Computed values

1. tetragonal Sr<sub>2</sub>Nb<sub>2</sub>O<sub>7</sub> in #92: r2SCAN+rVV10 net magnetic moment μ 0.00 Bohr magnetons per atom
2. monoclinic SiTeS in #9: r2SCAN+rVV10 net magnetic moment μ 0.00 Bohr magnetons per atom
3. Nb18Sb11Te31 in P3m1: r2SCAN+rVV10 formation energy per atom -0.21 eV/atom
4. orthorhombic SrY<sub>3</sub>Si<sub>4</sub> in #63: r2SCAN+rVV10 formation energy per atom -0.78 eV/atom
5. monoclinic Rb<sub>2</sub>BeGeTe<sub>2</sub>Se<sub>2</sub> in #15: r2SCAN+rVV10 bulk elastic modulus 16 GPa
6. trigonal Mg<sub>3</sub>BeGa<sub>5</sub> in #150, slab: large: RPBE ΔE<sub>ads</sub>(OH) at the RPBE level -1.59 eV
7. trigonal CaMg<sub>2</sub>Zr<sub>3</sub>N<sub>6</sub> in #164: an optimally tuned hybrid (PBE-based) SR exact-exchange weight from optimal tuning 16.3 %, ⟨r²⟩ − ⟨r⟩² of the Wannier function used for tuning 2.02 Å²
8. monoclinic BaSnS<sub>2</sub> in #15: DFT-PBEsol mass per unit volume 4.66 g/cm3, energy above the convex hull of competing phases 34 meV per atom [experimental value: BaSnS2 (orthorhombic): density = 4.612 g/cm³ (calculated from X-ray cell)]
9. tetragonal Ag<sub>5</sub>Au<sub>4</sub>Al in #83: DFT (r2SCAN) net magnetic moment μ 0.00 Bohr magnetons per atom
10. monoclinic LiTlBa<sub>2</sub>Mg<sub>4</sub>W<sub>2</sub>O<sub>8</sub>(PO<sub>4</sub>)<sub>4</sub> in #5: hybrid DFT (HSE06) theoretical E<sub>g</sub>^dir 4.11 eV, theoretical band gap with SOC 4.06 eV
11. (10-17)-oriented rhombohedral CaScO<sub>2</sub> surface in #166: DFT (r2SCAN) γ<sub>surf</sub> 0.84 J/m2
12. (0001)-oriented rhombohedral La<sub>2</sub>GaAl<sub>3</sub> surface in #166: RPBE ΔE<sub>ads</sub>(NH) at the RPBE level -0.14 eV, ΔE<sub>ads</sub>(NH<sub>2</sub>) at the RPBE level -0.57 eV, NH adsorption energy minus NH<sub>2</sub> adsorption energy using the RPBE functional 0.43 eV
13. ScMoO2 in C2/c: r2SCAN+U modulus of rigidity (G) 64 GPa, elastic modulus 167 GPa
14. hexagonal MgZnBeTe<sub>3</sub> in #169: r2SCAN+rVV10 modulus of rigidity (G) 23 GPa, elastic modulus 59 GPa
15. (211)-oriented cubic Ca<sub>3</sub>LaO<sub>4</sub> surface in #221: DFT (r2SCAN) WF 2.86 eV
16. rhombohedral Na<sub>2</sub>HgSn<sub>2</sub>F<sub>12</sub> in #148: r2SCAN+rVV10 modulus of rigidity (G) 18 GPa, elastic modulus 45 GPa
17. VS in P63/mmc, interstitial He: DFT (r2SCAN) binding energy E<sub>b</sub> of one inserted He atom -2.39 eV, change in cell volume induced by one extra helium atom 9.6 Å³, Δμ<sub>tot</sub> of the cell upon incorporation of a single He atom 0.00 μ_B
18. orthorhombic Lu<sub>2</sub>Hf<sub>3</sub> in #63, compare: mixture: DFT (LDA) LDA equilibrium volume 22.61 Å^3/atom, LDA-calculated formation enthalpy ΔH<sub>f</sub> at 0 K 0.021 eV/atom
19. cubic CeP<sub>2</sub>O<sub>7</sub> in #205: r2SCAN+U modulus of rigidity (G) 29 GPa, elastic modulus 78 GPa
20. Ba4GeO in I4mm: DFT (r2SCAN) cell volume per atom 39.7 Å^3/atom
21. rhombohedral Cs<sub>8</sub>Ga<sub>27</sub>As<sub>19</sub> in #146: r2SCAN+rVV10 cell volume per atom 23.9 Å^3/atom
22. (0001)-oriented trigonal Bi<sub>2</sub>Se<sub>2</sub>S surface in #165: r2SCAN+rVV10 γ<sub>surf</sub> 0.11 J/m2
23. orthorhombic Pt<sub>6</sub>SnBi in #63: DFT-PBEsol net magnetic moment μ 0.00 Bohr magnetons per atom
24. monoclinic Ta<sub>3</sub>MoS<sub>8</sub> in #6: r2SCAN+rVV10 cell volume per atom 19.4 Å^3/atom
25. tetragonal TlTi<sub>5</sub>O<sub>4</sub>Te<sub>2</sub> in #123: DFT (r2SCAN) net magnetic moment μ 0.00 Bohr magnetons per atom
26. tetragonal CuInSiS<sub>4</sub> in #82: r2SCAN+rVV10 formation energy per atom -0.68 eV/atom
27. monoclinic CuAlSi<sub>2</sub>TeSe<sub>5</sub> in #3: r2SCAN+rVV10 mass per unit volume 4.62 g/cm3, energy above the convex hull of competing phases 42 meV per atom, atomization energy per atom 3.84 eV/atom
28. triclinic Mg<sub>7</sub>MnInGa<sub>7</sub>Al<sub>8</sub>O<sub>32</sub> in #1: DFT (r2SCAN) cell volume per atom 9.8 Å^3/atom
29. orthorhombic K<sub>2</sub>Pd<sub>3</sub>S<sub>4</sub> in #69: DFT (r2SCAN) net magnetic moment μ 0.00 Bohr magnetons per atom
30. trigonal Zr<sub>6</sub>Sn<sub>16</sub>RuTaO<sub>48</sub> in #162: DFT (r2SCAN) max. atomic moment 3.31 μ_B, net magnetization 0.07 T
31. (10-10)-oriented trigonal Ga<sub>37</sub>As<sub>34</sub> surface in #156: DFT (r2SCAN) adsorption energy of intact H<sub>2</sub> (r²SCAN) -0.07 eV
32. (11-20)-oriented trigonal CaYGa<sub>2</sub>As<sub>3</sub> surface in #156: DFT (r2SCAN) (remark: on (11−20), with the saddle 0.45 eV below the gas) r2SCAN NH<sub>3</sub>(g) dissociative chemisorption barrier 0.00 eV